According to rev-vdW-DF2, Ag2PbBiI (P3m1) has a density ρ of 8.107 g/cm3, a mean nearest-neighbour (NN) spacing of 2.947 Å, an a of 4.682 Å, a unit-cell parameter c of 8.187 Å and an avg. NN distance at the Bi site (7 neighbors) of 3.001 Å.
According to DFT (PBEsol), Ba2Mn2As2O (P6_3/mmc) (remark: not the ground state) has a density ρ of 5.665 g/cm3, a mean nearest-neighbour (NN) spacing of 2.455 Å, an a of 4.427 Å, a unit-cell parameter c of 19.01 Å and an avg. NN distance at the As site (3 neighbors) of 2.622 Å.
At the r2SCAN meta-GGA level, Hf3WCN3 (P4mm) shows a density ρ of 14.08 g/cm3, a mean nearest-neighbour (NN) spacing of 2.181 Å, an a of 3.182 Å, a unit-cell parameter c of 9.012 Å and an avg. NN distance at the W site (6 neighbors) of 2.260 Å.
According to DFT (PBE), CaPbCrNbO6 (F-43m) has a density ρ of 6.539 g/cm3, a mean nearest-neighbour (NN) spacing of 2.138 Å, an a of 7.915 Å and an avg. NN distance at the Ca site (12 neighbors) of 2.798 Å.
At the DFT (PBEsol) level, Ag3CuCo2Sn2 (P-4m2) shows a density ρ of 10.09 g/cm3, a mean nearest-neighbour (NN) spacing of 2.685 Å, an a of 4.317 Å, a unit-cell parameter c of 6.559 Å and an avg. NN distance at the Co site (12 neighbors) of 2.825 Å.
At the rev-vdW-DF2 level, ZnSnO2 (P-6m2) shows a density ρ of 5.137 g/cm3, a mean nearest-neighbour (NN) spacing of 2.045 Å, an a of 3.311 Å, a unit-cell parameter c of 14.72 Å and a mean distance between the O site and its first-shell neighbors of 2.103 Å.
According to DFT (PBEsol), Nb2TaGeO8 (Pmm2) has a density ρ of 7.476 g/cm3, a mean nearest-neighbour (NN) spacing of 2.046 Å, an a of 3.483 Å, a b of 3.507 Å, a unit-cell parameter c of 10.32 Å and an avg. NN distance at the Nb site (4 neighbors) of 2.037 Å.
At the DFT (PBEsol) level, NaZnGa8 (C2/m) shows a density ρ of 5.514 g/cm3, a mean nearest-neighbour (NN) spacing of 2.634 Å, a b of 4.615 Å, a unit-cell parameter c of 7.240 Å, a lattice parameter β (conventional cell) of 101.1 deg and an avg. NN distance at the Zn site (16 neighbors) of 3.334 Å.
According to PBE+D3(BJ), WReS4 (P-3m1) has a density ρ of 8.041 g/cm3, a mean nearest-neighbour (NN) spacing of 2.399 Å, an a of 3.152 Å, a unit-cell parameter c of 23.91 Å and an avg. NN distance at the Re site (6 neighbors) of 2.394 Å.
At the DFT (PBEsol) level, SnZnS2 (P4/mmm) shows a density ρ of 5.204 g/cm3, a mean nearest-neighbour (NN) spacing of 2.696 Å, an a of 3.833 Å, a unit-cell parameter c of 5.391 Å and an avg. NN distance at the Zn site (6 neighbors) of 2.705 Å.
According to DFT (PBEsol), HfSn3O6 (P4/mmm) has a density ρ of 7.727 g/cm3, a mean nearest-neighbour (NN) spacing of 2.199 Å, an a of 4.089 Å, a unit-cell parameter c of 8.103 Å and an avg. NN distance at the Hf site (6 neighbors) of 2.043 Å.
According to DFT (PBE), HfZrN2 (P-3m1) (P-3m1 ordered phase, 38% dissimilar pairs) has a density ρ of 10.38 g/cm3, a mean nearest-neighbour (NN) spacing of 2.278 Å, an a of 3.171 Å and a unit-cell parameter c of 21.88 Å.
At the DFT (PBEsol) level, In2GaAlSe6 (P-6m2) shows a density ρ of 5.471 g/cm3, a mean nearest-neighbour (NN) spacing of 2.565 Å, an a of 4.171 Å, a unit-cell parameter c of 16.12 Å and a mean distance between the Se site and its first-shell neighbors of 2.602 Å.
In experiments on SnBr2 (Pnma), the density is 4.92 g/cm³. According to r2SCAN meta-GGA, SnBr2 (tin(II) bromide) (P4_2/mnm) has a density ρ of 4.217 g/cm3, a mean nearest-neighbour (NN) spacing of 2.974 Å, an a of 7.050 Å, a unit-cell parameter c of 4.414 Å and an avg. NN distance at the Sn site (6 neighbors) of 2.982 Å.
At the DFT (PBE) level, PbGeI4 (C2/m) shows a density ρ of 5.551 g/cm3, a mean nearest-neighbour (NN) spacing of 3.154 Å, an a of 9.286 Å, a b of 5.979 Å, a unit-cell parameter c of 9.314 Å and a lattice parameter β (conventional cell) of 114.4 deg.
At the rev-vdW-DF2 level, TiPtS4 (P2/m) shows a density ρ of 5.431 g/cm3, a mean nearest-neighbour (NN) spacing of 2.417 Å, an a of 5.598 Å, a b of 3.493 Å, a unit-cell parameter c of 5.807 Å and a lattice parameter β (conventional cell) of 91.65 deg.